1. luzonite-type AlGa₃As₄, point defect Rh(Al), atomically ordered alloy: DD-RSH-CAM nearest-neighbour Rh–As distance, charge state -1 2.44 Å, displacement of Rh from the lattice site in charge state -1 0.01 Å, nearest-neighbour Rh–As distance, charge state -2 2.40 Å, displacement of Rh from the lattice site in charge state -2 0.24 Å